MgZnTe2 [Pmc21] by DFT-PBE -> wavenumber of the lowest-lying optical phonon at the Brillouin zone centre (negative if imaginary) 37.31 cm⁻¹, direction-averaged optical dielectric constant 6.914, zero-frequency electronic refractive index (directional average) 2.630
Si₃Sn [R3m], lattice parameters set to GeSi₃ values by PET-MAD-S 1.6 (machine-learned potential) -> wavenumber of the lowest-lying optical phonon at the Brillouin zone centre (negative if imaginary) 50.90 cm⁻¹
W2C [Pbcn], +0.8% uniaxial strain along [001] by PET-OMat-S (machine-learned potential) -> wavenumber of the lowest-lying optical phonon at the Brillouin zone centre (negative if imaginary) 101.4 cm⁻¹
GaInS₃ [R32] by DFT-PBEsol -> wavenumber of the lowest-lying optical phonon at the Brillouin zone centre (negative if imaginary) 65.92 cm⁻¹
MgZnO2 [R3m], +1.2% biaxial strain in the (0001) plane by DFT-r2SCAN -> wavenumber of the lowest-lying optical phonon at the Brillouin zone centre (negative if imaginary) 125.0 cm⁻¹, direction-averaged optical dielectric constant 3.501, zero-frequency electronic refractive index (directional average) 1.871, birefringence n∥ − n⊥ relative to the optic axis -0.040
Co₂Fe₄Mn [Fmm2] by MEAM (force field) -> wavenumber of the lowest-lying optical phonon at the Brillouin zone centre (negative if imaginary) 37.27 cm⁻¹
zinc germanium nitride (ZnGeN₂) [R3m] by DFT-PBE -> wavenumber of the lowest-lying optical phonon at the Brillouin zone centre (negative if imaginary) 119.6 cm⁻¹
marcasite iron disulfide, (001) plane strained biaxially by +2%, remaining dimensions unchanged by DFT-PBE -> wavenumber of the lowest-lying optical phonon at the Brillouin zone centre (negative if imaginary) 193.9 cm⁻¹
tin nitride (Sn₃N₄) [I4̄3d] by DFT (LDA) -> wavenumber of the lowest-lying optical phonon at the Brillouin zone centre (negative if imaginary) 89.32 cm⁻¹
lanthanum lutetium oxide (LaLuO₃) [P3m1] by SevenNet-l3i5+D3(BJ) (machine-learned potential) -> wavenumber of the lowest-lying optical phonon at the Brillouin zone centre (negative if imaginary) 93.35 cm⁻¹
Mo₂Se₇TeW₂ [Pm] by GFN1-xTB (tight binding) (remark: doubtful: it relaxed to a cell whose proportions differ from the given one's by over 8%) -> wavenumber of the lowest-lying optical phonon at the Brillouin zone centre (negative if imaginary) 30.41 cm⁻¹
ClH₂Sc [P6/mmm] by DFT-PBEsol -> wavenumber of the lowest-lying optical phonon at the Brillouin zone centre (negative if imaginary) 65.14 cm⁻¹
SD-Li₂NO₂P, biaxial ε∥ = +2%, (010) plane by DFT-r2SCAN -> wavenumber of the lowest-lying optical phonon at the Brillouin zone centre (negative if imaginary) 197.2 cm⁻¹, direction-averaged optical dielectric constant 2.836, zero-frequency electronic refractive index (directional average) 1.684
GaInN₂ [P3m1], under an applied pressure of 6 GPa by PET-MAD-S 1.6 (machine-learned potential) -> wavenumber of the lowest-lying optical phonon at the Brillouin zone centre (negative if imaginary) 108.5 cm⁻¹
AuCu3-type In₃Y by CHGNet 0.3.0 (machine-learned potential) -> wavenumber of the lowest-lying optical phonon at the Brillouin zone centre (negative if imaginary) 19.53 cm⁻¹
indium monotelluride (InTe) [P6₃/mmc] by DFT-PBEsol -> wavenumber of the lowest-lying optical phonon at the Brillouin zone centre (negative if imaginary) 65.90 cm⁻¹